DFT results

Formula & Space group & Case & Theory & Remark & on-site IFC of V (softest axis) [eV/Å²] & Intermediate principal value of the onsite force-constant tensor Φ$_{ii}$ of the vanadium atom [eV/Å²] & Largest eigenvalue of the on-site force-constant matrix of V [eV/Å²] \\
\hline
4H-silicon carbide & P6$_{3}$mc, hexagonal & vanadium atom occupying a carbon lattice site, 4H polytype, quasi-cubic C site, neutral charge state with 3 unpaired electrons, V relaxed off-site into an interstitial–vacancy-like pair & GGA-PBEsol & from a small supercell, whose images affect the defect strongly & 14.2 & 29.4 & 29.6 \\